[transition-state theory on optB88-vdW//r2SCAN+rVV10] bare W(110) surface, reaction MoOCl4 → MoOCl3* + Cl* at a full inhibitor layer of butylphosphonic acid (bound by BuPO3H2 → PC4H10O3* + ½ H2; 5.4 per nm²), at a gas pressure of 10 Pa, in a 1.48 nm² simulation cell (remark: not checked against measurements; each molecule is taken to wait as the bound ion; from a constrained structure, not a true saddle; includes a rearrangement of the surface; the inhibitors move aside, over an unknown barrier; the top may be a constrained point on the way into the layer; with estimated vibrations): log10 k_r (reverse reaction, k_r in s⁻¹) at 400 °C = 9.4